## HfF4(100) slab, top Hf atom (originally bonded to 6 F) carrying 3 NH2 (the surface has 3 F fewer), 1.52 nm^2 surface supercell
r2SCAN+rVV10 results
Bader charge of the Hf atom: 2.73 e
total Bader charge of the ligands: -1.68 e
outward displacement of the Hf atom: 0.04 Å
length of the Hf atom's shortest bond to the surface: 2.07 Å
number of the Hf atom's remaining bonds to the surface: 3

## fluorinated m-HfO2(-111), F areal density 18.3 × 10¹⁴ cm⁻², top Hf atom (originally bonded to 6 F; already out on the surface, 6.3 Å from its lattice site) carrying 1 CF3COO (the surface has 1 F fewer), after surface restructuring, in a cell of 1.31 nm²
r2SCAN+rVV10 results
remark: the surface has many rebuilt forms, and lower ones may exist; the surface is metastable, as it has a lower form
Bader charge of the Hf atom: 2.87 e
total Bader charge of the ligands: -0.71 e
outward displacement of the Hf atom: -0.37 Å
length of the Hf atom's shortest bond to the surface: 2.08 Å
number of the Hf atom's remaining bonds to the surface: 3

## amorphous HfOF2, top Hf atom (originally bonded to 6 F) carrying 3 HCOO (the surface has 3 F fewer), 1.39 nm² cell
r2SCAN+rVV10 results
remark: one site of one small amorphous model
Bader charge of the Hf atom: 2.90 e
total Bader charge of the ligands: -2.10 e
outward displacement of the Hf atom: 0.42 Å
length of the Hf atom's shortest bond to the surface: 2.06 Å
number of the Hf atom's remaining bonds to the surface: 3